{"formula": "quartz (silica)", "sg": "P3₂21", "case": "P replacing O, net spin 2 μB at charge +1 and 1 μB at charge 0", "xc": "HISS", "remark": "the spin is unsure; such values missed their lab check", "reorganisation energy λ for q = +1, starting at the q = 0 equilibrium geometry [eV]": 1.28, "electron–phonon coupling strength (Huang–Rhys factor) in charge state +1, from the geometry of charge state 0": 34, "effective phonon frequency ħΩ for charge state +1 in the +1/0 configuration coordinate diagram [meV]": 31, "reorganisation energy λ for q = 0, starting at the q = +1 equilibrium geometry [eV]": 1.36, "electron–phonon coupling strength (Huang–Rhys factor) in charge state 0, from the geometry of charge state +1": 35, "effective phonon frequency ħΩ for charge state 0 in the +1/0 configuration coordinate diagram [meV]": 32}
{"formula": "4H-silicon carbide", "case": "Ir replacing Si, on the hexagonal site of Si, net spin 0 μB at charge +1 and 1 μB at charge 0", "xc": "HISS", "remark": "such values missed their lab check", "reorganisation energy λ for q = +1, starting at the q = 0 equilibrium geometry [eV]": 0.33, "electron–phonon coupling strength (Huang–Rhys factor) in charge state +1, from the geometry of charge state 0": 4.4, "effective phonon frequency ħΩ for charge state +1 in the +1/0 configuration coordinate diagram [meV]": 68, "reorganisation energy λ for q = 0, starting at the q = +1 equilibrium geometry [eV]": 0.34, "electron–phonon coupling strength (Huang–Rhys factor) in charge state 0, from the geometry of charge state +1": 4.4, "effective phonon frequency ħΩ for charge state 0 in the +1/0 configuration coordinate diagram [meV]": 69}
{"formula": "CuAu-I ordered GaInAs₂", "sg": "P-4m2", "case": "Ga vacancy, net spin 0 μB at charge -1 and 1 μB at charge -2", "xc": "HSE", "remark": "the spin is unsure; may be a broken-symmetry spin state; such values missed their lab check", "reorganisation energy λ for q = -1, starting at the q = -2 equilibrium geometry [eV]": 0.12, "electron–phonon coupling strength (Huang–Rhys factor) in charge state -1, from the geometry of charge state -2": 13, "effective phonon frequency ħΩ for charge state -1 in the -1/-2 configuration coordinate diagram [meV]": 8, "reorganisation energy λ for q = -2, starting at the q = -1 equilibrium geometry [eV]": 0.24, "electron–phonon coupling strength (Huang–Rhys factor) in charge state -2, from the geometry of charge state -1": 26, "effective phonon frequency ħΩ for charge state -2 in the -1/-2 configuration coordinate diagram [meV]": 9}
{"formula": "β-gallium oxide", "case": "native Ga interstitial, net spin 0 μB at charge +3 and 1 μB at charge +2", "xc": "DD-r²SCAN", "remark": "one charge is never the lowest (negative U); from an extrapolated curve; such values missed their lab check", "reorganisation energy λ for q = +2, starting at the q = +3 equilibrium geometry [eV]": 1.45, "electron–phonon coupling strength (Huang–Rhys factor) in charge state +2, from the geometry of charge state +3": 34}